{"compound": "amorphous In-Zn oxide (In:Zn = 1:2)", "system": "O atom (bonded to 2 In and 2 Zn; 3.47 Å from the defect) at an O vacancy (charge +2; the missing O was bonded to 2 In and 2 Zn; nearest metals Zn at 2.2 Å, In at 2.5 Å, Zn at 2.6 Å, In at 2.6 Å and Zn at 3.3 Å)", "method": "r2SCAN", "remark": "such values missed their lab check; a learned potential made the glass", "quadrupole coupling C_Q of ¹⁷O [MHz]": 2.09, "field-gradient asymmetry η": 0.88}
{"compound": "aqueous reaction SiF3-NHSiH3 + F⁻ (Si–N cleavage, SiN_x cluster model)", "system": "2 added explicit waters, c(etchant) = 1 mol/L, along the associative path", "method": "ωB97M-V/SMD//B3LYP-D4", "remark": "this method missed its lab check; ωB97M-V's Si-N barriers are far below those from measured etch rates", "Gibbs energy barrier at 25 °C (largest rise from the reactants or any minimum reached first) [kJ/mol]": 51.8, "log10 of the Eyring rate per bond in s⁻¹ (25 °C, 1 mol/L of etchant)": 3.7}
{"compound": "the reaction WF6* → WF5* + F* on Si-terminated tetragonal WSi2(112) precovered with 18.5 W per nm²", "system": "1.24 nm² cell", "method": "optB88-vdW//rev-vdW-DF2", "remark": "the same calculation in rev-vdW-DF2 missed its lab check on clean surfaces' barriers; the layer is metastable; only an estimate, as no saddle converged", "energy of the transition state relative to the gas-phase reactant [eV]": -4.65}
{"compound": "the aqueous conversion of [Zr(C3H2O4)(OH)(H2O)4]⁺ (distorted pentagonal bipyramidal, singlet, ligand bound by 2 carboxyl O) to [Zr(C3H2O4)(OH)(H2O)3]⁺ (octahedral, singlet, ligand bound by 2 carboxyl O)", "system": "balanced by liquid water; ligand, in any protonation state: malonate", "method": "PBE0-D3(BJ)/SMD//B3LYP-D4 with no outer waters", "remark": "not checked against measurements", "standard Gibbs energy change at 25 °C [kJ/mol]": 5.3}
{"compound": "hydroxylated (-111) surface of monoclinic ZrO2 with 4.5 bridging OH groups per nm²", "system": "surface Zr atom (bonded to 6 O; 1.3 Å below the adsorbate-free surface's top heavy atom) beside intact adsorbed AlMe2Cl, at a coverage of 0.75/nm²", "method": "r2SCAN on r2SCAN+rVV10 geometries", "remark": "partly dissociated, with a bond stretched by over 18%; a bond of the surface opens", "Bader charge of Zr (ground state) [e]": 2.65, "Bader charge of Zr (with the core hole, counting its charge) [e]": 2.67}
{"compound": "NiCl2(10-14) carrying one additional NiCl2 formula unit", "system": "reaction Ni(NMe3)* + 2 Cl* → NiCl2(NMe3)(g) at the added Ni atom (originally bonded to 4 Cl), 1.44 nm² supercell", "method": "HSE06-D3(BJ)//r2SCAN+rVV10", "remark": "not checked against measurements", "desorption energy of the etch product [eV]": 1.98}
{"compound": "InGaZnO4 (amorphous, 6.9 surface OH per nm²)", "system": "surface O atom (bonded to Ga, and to Zr of the adsorbate; 0.1 Å above the adsorbate-free surface's top heavy atom) beside the adsorbed product of the step O-H* + O-Zr(NEtMe)3* → (O)2Zr(NEtMe)2* + HNEtMe (earlier: Zr(NEtMe)4 binds at O-H and loses NEtMe as HNEtMe), at a coverage of 0.86/nm²", "method": "HSE06 ΔSCF on r2SCAN+rVV10 geometries", "remark": "its lab check passed, but had no case like this; one small patch, and a learned potential made the glass; the surface is metastable, as it has a lower form; the product may have lower forms", "core-level O 1s binding energy (from the vacuum level of the adsorbate-free surface, calibrated to one measured line) [eV]": 535.06, "core-level O 1s binding-energy shift (relative to the substrate's own line) [eV]": 0.52}
{"compound": "OsSi", "space_group": "Pm-3m", "system": "free-standing 0.57 nm diameter [100] nanowire, 6 atoms per repeat, as Os3Si3, 300 K, current along the wire", "method": "RPBE on rescaled r2SCAN geometries", "remark": "not checked against measurements; functionals differ widely on its moments; its moments gain little, and may vanish with more k-points; very sensitive to the Fermi level", "ballistic conductance [G₀]": 3.21, "ballistic conductance per cross-sectional area [×10¹⁵ S/m²]": 0.939, "ratio to the bulk's ballistic conductance per area": 2.06, "ratio to the bulk's conductivity (at the same constant relaxation time)": 0.807, "share of the ballistic conductance in the majority spin channel [%]": 64}